| formula | case | functional | remark | ¹⁷O C_Q [MHz] |
|---|---|---|---|---|
| a-InGaZnO₄ | O atom (bonded to 1 In and 2 Ga; 2.81 Å from the defect) at an O vacancy holding one H (charge -1; as H on metal; the missing O was bonded to 1 In, 1 Ga and 1 Zn; nearest metals In at 1.5 Å, Ga at 1.6 Å, Ga at 2.6 Å, Ga at 3.5 Å and Ga at 3.6 Å) | HSE06 on r²SCAN geometries | such values missed their lab check; a learned potential made the glass; the structure isn't a minimum in HSE06; metals trap two of the electrons, and in HSE06 such forms are almost never as stable as charge +1 | 3.49 |